a (001)-oriented Pd₂LaLi₃ surface (C2/m) was studied in r2SCAN meta-GGA, where its work function equals 2.72 eV.
The (010) surface of Sc3AsS2 (Immm) was studied in r2SCAN meta-GGA, where its work function equals 3.01 eV.
a (010)-oriented GaZrGe surface (Cmcm) was studied in r2SCAN meta-GGA, where its work function equals 4.02 eV.
a (310)-oriented ZrY₄N₅ surface (I4/m) was studied in r²SCAN+rVV10, where its work function equals 1.92 eV.
The (010) surface of Dy3Fe2Si3 (Cmcm) was studied in r2SCAN meta-GGA, where its work function equals 2.73 eV.
The (001) surface of MnP-type VAs (Pnma) was studied in r2SCAN meta-GGA, where its work function equals 4.76 eV.
a (100)-oriented fcc La surface was studied in r2SCAN meta-GGA, where its work function equals 2.71 eV. Measurements on La (α, hexagonal, P63/mmc) find a work function of 3.5 eV.
a (112)-oriented Ga₅FeU surface (P4/mmm) was studied in r2SCAN meta-GGA, where its work function equals 4.00 eV.